Calculated properties

r2SCAN on HSE06 geometries gives the Be_Al–Ge_Al pair in AlN (aluminum nitride) (charge -1, spin 1/2, about Cs symmetry, nucleus: Al with 4 N at 1.86 to 1.90 Å, 3.16 Å from the atom with the most spin, mean of 2 alike) (remark: this charge is never the stable one; rough, as it's sensitive to the k-mesh; the isotropic part lacks core polarization) an a_iso(²⁷Al) of 14.1 MHz and a b(²⁷Al) = (A∥ − A_iso)/2 of 1.45 MHz.

r²SCAN predicts that a Ga atom (bonded to 4 O; 3.19 Å from the defect) at an O vacancy with one H 2.8 Å away (charge -1; as H on metal; the missing O was bonded to 3 Ga; the metals nearest to the vacant site are Ga at 1.5 Å, Ga at 1.7 Å, Ga at 2.2 Å, Ga at 3.2 Å and Ga at 3.3 Å) in amorphous In-Ga oxide (In:Ga = 1:5) (remark: not checked against measurements; a learned potential made the glass; metals trap two of the electrons, and in HSE06 such forms are almost never as stable as charge +1; without the cell's charged background, about 0.2 eV higher per unit of positive charge; with the core hole its sign may differ) has an initial-state Ga 1s core-level binding energy shift relative to the Ga average in the defect-free film of 0.04 eV and an initial-state gallium 1s core-electron binding energy minus that of the same atom without the defect of 0.15 eV.

r²SCAN predicts that diffusion of the interstitial N along the (112)[1-10] symmetric tilt grain boundary in C11b MoSi2 (remark: not checked against measurements) has an energy barrier to migration along [1-10] of 0.83 eV, an energy barrier to migration along [11-1] of 1.19 eV, a lowest-direction migration energy relative to bulk of -0.13 eV and a migration barrier in the easiest direction minus the bulk's, plus the segregation energy of -1.68 eV.

transition-state theory on r2SCAN+rVV10 gives the reaction O-Mn(iPr-amd)* + NH3 → O-Mn(NH2)* + HiPr-amd (co-reactant's ligand exchange; following O-H* + Mn(iPr-amd)2 → O-Mn(iPr-amd)* + HiPr-amd; the grafted Mn is bonded to one O and one OH of the surface; iPr-amd = N,N'-diisopropylacetamidinato) on α-cristobalite SiO2(101) with 4.9 single silanols per nm² (1.63 nm² cell) (remark: this method missed its lab check on barriers; a barrierless path may exist) a log10 k (s⁻¹) for barrier crossing from the adsorbed state, 400 °C of 6.4.

HSE06 on r2SCAN geometries gives an O atom (bonded to 1 In and 3 Zn; 3.26 Å from the defect) at interstitial H (charge -1; as a hydroxyl; nearest metals Zn at 2.3 Å, Zn at 2.4 Å, Zn at 2.7 Å, In at 2.7 Å and In at 3.0 Å) in indium zinc oxide (amorphous, 2 In per 1 Zn) (remark: such values missed their lab check; a learned potential made the glass; it may ionize in a larger cell; metals trap two of the electrons, and in HSE06 such forms are almost never as stable as charge +1) a ¹⁷O quadrupole coupling constant (C_Q) of 2.66 MHz.

GGA-PBEsol predicts that the band of the symmetric Rh-C stretch of CH bonded to two C and Rh (mixed with the skeletal bend at CH bonded to two C and Rh; 2 modes per cell) at the reacting site after the step RuCp2 → Ru(C5H5)* + C5H5* on clean Rh(111) (A_cell = 1.0 nm²) (remark: such values missed their lab check in r2SCAN+rVV10; the product may have lower forms) has an intensity-weighted band center in the harmonic approximation of 384 cm^-1.

HSE predicts that the In_Ge–H_i pair in Ge (germanium) (minimum-energy configuration at every charge state) has a lowest principal elastic dipole moment at charge 0 (positive sign: defect expands the lattice) of 8.3 eV, a median of the three elastic dipole tensor eigenvalues for the defect with charge 0 (positive when the crystal tends to expand) of 9.2 eV and a highest principal component of the elastic dipole tensor, P_max (charge state 0, positive for expansion of the host) of 10.5 eV.

r²SCAN predicts that an O atom (bonded to 2 In and 2 Zn; 3.09 Å from the defect) at an O vacancy (charge +2; the missing O was bonded to 4 Zn; nearest metals Zn at 2.0 Å, Zn at 2.1 Å, Zn at 2.3 Å, Zn at 2.5 Å and Zn at 3.5 Å) in indium zinc oxide (amorphous, 1 In per 2 Zn) (remark: such values missed their lab check; a learned potential made the glass; includes a lasting rearrangement of the glass) has a ¹⁷O quadrupole coupling constant (C_Q) of -2.48 MHz and an EFG asymmetry parameter η of 0.35.

r2SCAN ΔSCF on r2SCAN+rVV10 geometries gives a C atom (in a molecule with no bond to the surface; bonded to 3 C) of intact adsorbed benzaldehyde on Ru(0001)-(1×1)-H with H in all fcc hollows (coverage 0.99 × 10¹⁴ cm⁻²) (remark: its lab check passed, but had no case like this; a charge-transfer final state, so the main line may lie higher) a C 1s BE (vs. EF, one-point calibration to experiment) of 284.28 eV.

r2SCAN+rVV10 predicts that the clean Au(100) surface after uptake of 5.9 I atoms/nm² (A = 1.34 nm² per surface cell) has a broken back-bond count per simulation cell of 0.

HSE predicts that an Si₂=N• dangling bond with added F near the polar-face Si3N4/GaN interface (2.5 Å inside the a-Si3N4 layer, measured from interface 2 with the N-face (000-1) of GaN) (remark: one site in one model; the glass itself may hold the carrier; a lower structure may be missing; the passivant doesn't stay bonded at the defect; the defect moves or rebonds away from this site; this method missed its lab check) has an Et − Ev (+2/+1), GaN of 0.78 eV.

LAK on r2SCAN geometries gives an O atom (bonded to 3 Ga at 1.85 to 1.97 Å) (the lower in coupling of 2 such) in gallium zinc oxide (amorphous, 2 Ga per 1 Zn) (pristine structure from quench run 3) (remark: such values missed their lab check; a learned potential made the glass) a ¹⁷O quadrupole coupling constant (C_Q) of 4.14 MHz.

r²SCAN gives an O atom (bonded to 1 In and 3 Zn; 3.27 Å from the defect) at an O vacancy holding two H (charge +2; as one H on metal and a hydroxyl; the missing O was bonded to 2 In, 1 Ga and 1 Zn; nearest metals Zn at 2.0 Å, In at 2.2 Å, In at 2.3 Å, Ga at 2.5 Å and In at 3.4 Å) in amorphous In-Ga-Zn-O (In:Ga:Zn = 1:2:1) (remark: not checked against measurements; a learned potential made the glass; without the cell's charged background, about 0.2 eV higher per unit of positive charge; with the core hole its sign may differ) an initial-state O 1s core-level binding energy shift relative to the O average in the defect-free film of 0.43 eV and an initial-state oxygen 1s core-electron binding energy minus that of the same atom without the defect of 0.07 eV.

DD-PBE0 on HSE06 geometries gives Tc_Si in beta-silicon nitride (charge -2, spin 1/2, about C1 symmetry, nucleus: Si with 4 N at 1.65 to 1.76 Å, 3.03 Å from the atom with the most spin) a site spin magnetisation (Voronoi-cell integration) of 0.015 electrons.

PW6B95-D3(BJ)//ωB97X-D3(BJ) predicts that the gas-phase oxidative addition Rh(Me-amd)(CO)2 + HI → RhH(Me-amd)I(CO)2 (Me-amd: N,N'-dimethylacetamidinate) (remark: the same calculation in ωB97M-V missed its lab check on transition metals' reaction enthalpies; the path may end in a higher isomer of the product) has a ΔH of reaction at 298 K of -53.2 kJ mol⁻¹.

DD-PBE0 on HSE06 geometries gives the Sr_Hf–Ta_Hf pair in ordered Hf0.5Zr0.5O2 in Pc, monoclinic (polar orthorhombic phase, Hf and Zr in alternate (001) planes, charge -2, spin 1/2, about C1 symmetry, nucleus: O with 1 Ta at 2.02 Å, 2 Zr at 2.09 to 2.19 Å and 1 Sr at 2.48 Å, 2.02 Å from the atom with the most spin) an a_iso(¹⁷O) of 2.98 MHz, a ¹⁷O dipolar hyperfine coupling T (A∥ = a_iso + 2T) of -2.35 MHz, a CQ(¹⁷O) of 1.24 MHz and a site spin magnetisation (Voronoi-cell integration) of 0.023 electrons.

binary-encounter-Bethe (BEB) theory on G0W0 levels//ωB97X-D3(BJ) gives gaseous WCl3Br2 (name: dibromotrichlorotungsten) (remark: not checked against measurements) an electron-impact TICS at 10 eV of 0.112 Å², an electron-impact TICS at 12 eV of 0.897 Å², an electron-impact TICS at 15 eV of 4.25 Å², an electron-impact TICS at 20 eV of 10.4 Å², an electron-impact TICS at 30 eV of 17.8 Å² and an electron-impact TICS at 50 eV of 23.1 Å².

r²SCAN predicts that crystalline germanium (Fd-3m) doped to 1.4×10²¹ cm⁻³ with substitutional titanium (3.12 atomic percent) (neutral dopants arranged periodically, fixed undoped r2SCAN cell, without spin-orbit interaction, Ec evaluated at L) (remark: not checked against measurements; the band edge that is followed isn't the host's outermost in this method) has a theoretical undoped host band gap of 0.448 eV.

HSE predicts that interstitial O atom in the vicinity of the SiO2/Si3N4 interface (distance to interface 2 = 1.4 Å, in a-Si3N4, CN(Si) = 2 at q = +2, CN(Si) = 2 at q = -2) (remark: one site in one model; its depth differs with its charge; this method missed its lab check; includes rebonding) has a 1D configuration coordinate offset ΔQ, charge states 0/-2 of 17.0 amu^½ Å.

r²SCAN gives a Ga atom (bonded to 4 O; 3.76 Å from the defect) at two interstitial H from a split H2 (charge 0; as one H on metal and a hydroxyl; the metals nearest to either H are Zn at 1.9 Å, In at 1.9 Å, Ga at 2.4 Å, In at 2.5 Å and Zn at 3.2 Å) in InGaZnO4 (amorphous, low density, 4.75 g/cm³) (remark: not checked against measurements; a learned potential made the glass; with the core hole its sign may differ) an initial-state Ga 1s core-level binding energy shift relative to the Ga average in the defect-free film of 0.36 eV and an initial-state gallium 1s core-electron binding energy minus that of the same atom without the defect of 0.30 eV.

rev-vdW-DF2 gives *Mo(NH2)(PF3)2 → *Mo(NH2)(PF3) + *PF3 on β-Mo2N(001) (Mo/N-terminated) (remark: this method puts whole depositions too far uphill) a ΔE_rxn (species adsorbed separately) of 0.03 eV.

GGA-PBEsol predicts that indium diffusing interstitially in AlAs (aluminum arsenide) (path: the lowest for long-range travel, charge +3) (remark: a rival form or path lies close; not checked against measurements) has a lowest principal value of the elastic dipole difference, saddle point minus orientation-averaged ground state (positive = expansive) of -3.7 eV, a middle eigenvalue of ΔP = P_saddle − ⟨P_ground state⟩, with ⟨ ⟩ the average over orientations (positive for lattice expansion) of -1.7 eV and a largest principal value of the saddle-point elastic dipole tensor relative to the orientationally averaged ground-state dipole tensor (positive for lattice expansion) of 3.0 eV.

optB88-vdW//rev-vdW-DF2 gives N2H4* → NH2NH* + H* on Mo(321) precovered with 7.2 Cl/nm² (lateral cell area: 1.11 nm²) (remark: not checked against measurements) a ΔE_rxn (species adsorbed separately) of -0.45 eV.

HSE06+rVV10 on r2SCAN+rVV10 geometries gives single Y atom on free-standing monolayer 1H-MoTe2 with a single Mo vacancy (remark: the same calculation in r2SCAN+rVV10 missed its lab check) a binding strength at the deepest site, measured from the isolated atom (positive if bound) of 9.36 eV, a transition-state energy for penetration relative to the free atom of -4.71 eV, an energy relative to an adatom on the pristine sheet at its deepest site of -7.35 eV and an energy of the penetration transition state referenced to the adatom on the pristine sheet of -2.70 eV.